First-principles data

Calculations on the N_O-Si_Hf complex in o-HfO₂ (Pca2₁) (charge 0, spin 1/2, on the O site with 3 Hf at a mean 2.10 Å, about C1 symmetry, nucleus: O with 3 Hf at 2.01 to 2.16 Å, 2.88 Å from the atom with the most spin) with r2SCAN on HSE06 geometries (remark: this charge is never the stable one; the electron may be partly the host's own) yield a quadrupole coupling eQVzz/h of ¹⁷O of 1.80 MHz and a net spin on the atom (in its Voronoi cell) of 0.016 electrons. Calculations on S on N's site next to Si on Al's site in wurtzite AlN (P63mc) (charge +1, spin 1/2, about Cs symmetry, nucleus: S with 3 Al at 2.23 to 2.27 Å and 1 Si at 2.30 Å, part of the defect, 2.3 Å from the atom with the most spin) with PBEsol on HSE06 geometries yield a quadrupole coupling eQVzz/h of ³³S of -4.23 MHz and a net spin on the atom (in its Voronoi cell) of 0.007 electrons. With GGA-PBEsol, we obtain for Ge on Zr's site in monoclinic ZrO2 (P21/c) (neutral) a distance from Ge to O (the 7th nearest O) of 2.83 Å and a stretching force constant between Ge and O (the 7th nearest O) of -1.6 eV/Å². Calculations on Na_Nb in Nb₂N (P-31m) (rich limits from the elemental reference phases or the onset of spontaneous vacancy formation, neglecting secondary compound phases) with RPBE on r2SCAN geometries (remark: not checked against measurements) yield a solution energy (Nb-rich, Na from bulk Na) of 2.61 eV and a solution energy (N-rich, Na from bulk Na) of 1.39 eV. Calculations on cadmium impurity atoms dissolved in W (Pm-3n) with RPBE on r2SCAN geometries (remark: the same calculation in r2SCAN missed its lab check on differences between solutes) yield an equilibrium activation energy of diffusion by vacancies, from its most stable site of 5.87 eV. Calculations on V_Se in 2H-WSe₂ (total spin moment of 0 μB in the 0 charge state and 1 μB in the -1 charge state) with HISS yield a mass-weighted displacement ΔQ between the charge states (0/-1) of 2.26 amu^½ Å and a largest displacement of an atom between the charge states (0/-1) of 0.09 Å. With B3LYP-D4/C-PCM with no outer waters, we obtain for [Ru(HO₂)₂(H₂O)₄]²⁺ in aqueous solution (octahedral, triplet, ligand bound by 2 O, protonated at O ×2; ligand, in any protonation state: peroxide) (remark: a ligand is largely a radical, so the oxidation state is only formal) a shortest bond length from Ru to the ligand's O of 1.892 Å, a longest bond length from Ru to the ligand's O of 1.897 Å, a shortest bond length from Ru to water of 2.065 Å and a longest bond length from Ru to water of 2.102 Å. Calculations on a Ga dangling bond (backed by two As and one O) with Si in place of the Ga near the interface of Al2O3 on cation-terminated In0.5Ga0.5As(001) (depth 0.3 Å in In₀.₅Ga₀.₅As from interface 2, between its lower cation-terminated (001) face and Al₂O₃) with HSE (remark: one site in one model) yield a net spin moment (charge state -1) of 1 μB, a length of the Si atom's shortest bond, to O (charge state -1) of 1.669 Å, an intrinsic atomic orbital (IAO) charge of the Si atom (charge state -1) of 0.47 e and a largest Hirshfeld spin of one atom, on In (charge state -1) of 0.29 μB. With GGA-PBEsol, we obtain for Pca2₁ Hf₀.₅Zr₀.₅O₂ with 6.25% Al on cation sites and 3.12% H on anion sites (zero pressure, single Hf₁₅Zr₁₅Al₂O₆₂H₂ SQS realization, uniform (no nucleation or domain walls) switching through the tetragonal phase) (remark: not checked against measurements) a switching barrier of 49.9 meV per formula unit, an energy of the reversed state relative to the start, with the dopants left in place of 32.2 meV per formula unit and a spontaneous polarization (half the charge switched along c) of 46.8 μC/cm². Calculations on the band of the Si-O stretch of OH bonded to Si (mixed with the bend of OH bonded to Si; motion of the slab's own bonds; the lower in wavenumber of 2 such; one mode per cell) at the reacting site before the step O-MoOCl3* + H2S → O-MoOCl2(SH)* + HCl (earlier: MoOCl4 binds at O-H and loses Cl as HCl) on α-cristobalite SiO2(101) with 4.9 single silanols per nm² (1.6 nm² cell) with GGA-PBEsol (remark: such values missed their lab check in r2SCAN+rVV10; less sure, as it couples to atoms that were held) yield a harmonic wavenumber of 843 cm-1. Calculations on Al(CH₃)₃Cl(ads) → Al(CH₃)₂Cl(ads) + CH₃(ads) on Ni(111) with rev-vdW-DF2 (remark: this method missed its lab check; a bond is so stretched that an adsorbate may be little more than its pieces; only an estimate, as no saddle converged) yield an activation barrier from the adsorbed reactant of 0.05 eV. Calculations on an In atom (with a share of the trapped electrons; neighbours O at 2.17, 2.22, 2.24, 2.31 and 2.31 Å; nearest metal Ga at 2.66 Å; 3.66 Å from the defect) at interstitial H (charge -1; as a hydroxyl; nearest metals Ga at 2.4 Å, Ga at 2.6 Å, Ga at 2.7 Å, Ga at 2.7 Å and Ga at 2.8 Å) in a-InGaO (In:Ga = 1:5) with LAK on r2SCAN geometries (remark: such values missed their lab check, which had only other elements; a learned potential made the glass; metals trap two of the electrons, and in HSE06 such forms are almost never as stable as charge +1) yield a quadrupole coupling C_Q of ¹¹⁵In of -250 MHz and a field-gradient asymmetry η of 0.50.